Computed values

At the LDA level, tetragonal Hg<sub>3</sub>PbS<sub>4</sub> (I-42m, no. 121) (remark: doubtful: it includes the strain energy of another functional's geometry) shows an enthalpy of formation of -0.23 eV per atom. At the PET-OMAD-S+D3(BJ) (machine-learned potential) level, Lu2GaAl2N5 (I-4m2) shows an enthalpy of formation of -1.22 eV per atom. According to r2SCAN, RbTaO3 (Cmmm) has an enthalpy of formation of -2.85 eV per atom. At the PET-OMat-S (machine-learned potential) level, YLu3S8 (P1) shows an enthalpy of formation of -1.70 eV per atom. At the r2SCAN+D3(BJ) level, rhombohedral VHf<sub>2</sub>C<sub>2</sub> (R-3m, no. 166) shows an enthalpy of formation of -0.69 eV per atom. According to r2SCAN+D3(BJ), Hf3Ge3N8 (R-3m) has an enthalpy of formation of -0.82 eV per atom. At the PBEsol level, TiGeSi (Fdd2) shows an enthalpy of formation of -0.58 eV per atom. According to HSE06, B2 MoW (remark: doubtful: it includes the strain energy of another functional's geometry) has an enthalpy of formation of -0.01 eV per atom.